Computed values

Ti3TaSi8 [C222]
functional: optB86b-vdW
electronic DOS in a window of about ±0.4 eV centered on the Fermi energy: 0.288 states/eV per atom

NbO8Zr3 [R-3m], at 2.5 GPa
functional: PBE
remark: doubtful
electronic DOS in a window of about ±0.4 eV centered on the Fermi energy: 0.315 states/eV per atom

AsMg10Tl [Amm2], using the Mg10AlAs cell parameters
functional: PBEsol
electronic DOS in a window of about ±0.4 eV centered on the Fermi energy: 0.386 states/eV per atom

InSn [P4/mmm]
functional: PBE
remark: doubtful: the k-mesh, or the interpolation on it, may be too coarse
electronic DOS in a window of about ±0.4 eV centered on the Fermi energy: 0.501 states/eV per atom

C2SiW [Pm]
functional: r2SCAN
electronic DOS in a window of about ±0.4 eV centered on the Fermi energy: 0.320 states/eV per atom

CsO9W3 [P6/mmm], uniaxial strain ∥ [0001]: -1%
functional: PBEsol
electronic DOS in a window of about ±0.4 eV centered on the Fermi energy: 0.122 states/eV per atom
E_strained − E_unstrained: 2.726 meV/atom
uniaxial stress (tension positive): -5.928 GPa

Hf3ZrNb2N6 [P3m1], -2% biaxial strain in the (0001) plane
functional: LDA
electronic DOS in a window of about ±0.4 eV centered on the Fermi energy: 0.327 states/eV per atom

Cu3Au-type MnPt3, spin polarization neglected
functional: PBE
electronic DOS in a window of about ±0.4 eV centered on the Fermi energy: 1.981 states/eV per atom
total energy relative to the ferromagnetically initialized calculation: 1446 meV per Mn atom

ordered WGe0.8Si1.2 [Cm], -1% equibiaxial strain in (001)
functional: PBEsol
electronic DOS in a window of about ±0.4 eV centered on the Fermi energy: 0.177 states/eV per atom
E_strained − E_unstrained: 4.616 meV/atom
average in-plane stress (tensile positive): -5.379 GPa

Ni4GeSi3 [P21], -3% biaxial strain in the (001) plane
functional: PBEsol
electronic DOS in a window of about ±0.4 eV centered on the Fermi energy: 0.270 states/eV per atom
E_strained − E_unstrained: 8.697 meV/atom
average in-plane stress (tensile positive): -2.875 GPa

N6Nb3Ti2Zr [P3m1]
functional: PBEsol
electronic DOS in a window of about ±0.4 eV centered on the Fermi energy: 0.409 states/eV per atom

klockmannite CuSe [P63/mmc]
functional: optB86b-vdW
electronic DOS in a window of about ±0.4 eV centered on the Fermi energy: 0.336 states/eV per atom

C3Hf2Ta [C2/m], ordered C2/m structure with 44% unlike-atom pairs
functional: r2SCAN
electronic DOS in a window of about ±0.4 eV centered on the Fermi energy: 0.205 states/eV per atom
total energy with respect to the C2/m configuration with 50% unlike-atom pairs: -7.245 meV/atom

Co7Mo3W3 [R3m], using the Nb3Mo3Co7 cell parameters
functional: r2SCAN
electronic DOS in a window of about ±0.4 eV centered on the Fermi energy: 1.037 states/eV per atom
spin polarization ratio near the Fermi energy: -22.67 %
largest on-site spin moment: 1.884 Bohr magnetons

HfRuTi2O8 [C2/m]
functional: WC
electronic DOS in a window of about ±0.4 eV centered on the Fermi energy: 0.294 states/eV per atom
spin polarization ratio near the Fermi energy: -61.05 %
largest on-site spin moment: 1.302 Bohr magnetons

Fe3Na3NiO8 [R-3m]
functional: PBEsol
remark: doubtful
electronic DOS in a window of about ±0.4 eV centered on the Fermi energy: 0.549 states/eV per atom
spin polarization ratio near the Fermi energy: -93.99 %
largest on-site spin moment: 1.186 Bohr magnetons

Si5C7 [Cm], -1% biaxial strain in the (010) plane
functional: LDA
electronic DOS in a window of about ±0.4 eV centered on the Fermi energy: 0.092 states/eV per atom

CNTaV [P31m], uniaxial ε_[11-20] = +1.5%, ε_⊥ = 0
functional: RPBE
electronic DOS in a window of about ±0.4 eV centered on the Fermi energy: 0.632 states/eV per atom

La3Sn4 [Cmcm], uniaxial ε_[010] = -2.25%, ε_⊥ = 0
functional: PBE+D3(BJ)
electronic DOS in a window of about ±0.4 eV centered on the Fermi energy: 0.503 states/eV per atom

Co3NiSi8 [Pm-3m], +2% uniaxial strain along [110], other dimensions held
functional: r2SCAN
electronic DOS in a window of about ±0.4 eV centered on the Fermi energy: 0.282 states/eV per atom
E_strained − E_unstrained: 4.461 meV/atom
uniaxial stress (tension positive): 5.878 GPa

CoIr3 [Cmmm]
functional: PBE
electronic DOS in a window of about ±0.4 eV centered on the Fermi energy: 1.158 states/eV per atom
largest on-site spin moment: 1.400 Bohr magnetons

Ti2C (dititanium carbide) [Fd-3m], -2% equibiaxial strain in (001)
functional: LDA
electronic DOS in a window of about ±0.4 eV centered on the Fermi energy: 0.556 states/eV per atom

Hf2Ta3Nb2C7 [I4mm], +1% biaxial strain in the (001) plane
functional: PBEsol
electronic DOS in a window of about ±0.4 eV centered on the Fermi energy: 0.305 states/eV per atom
E_strained − E_unstrained: 5.228 meV/atom
average in-plane stress (tensile positive): 7.272 GPa

Mo6TlTe8 [R-3], on the lattice of Mo6TlSe8
functional: vdW-DF-cx
electronic DOS in a window of about ±0.4 eV centered on the Fermi energy: 0.411 states/eV per atom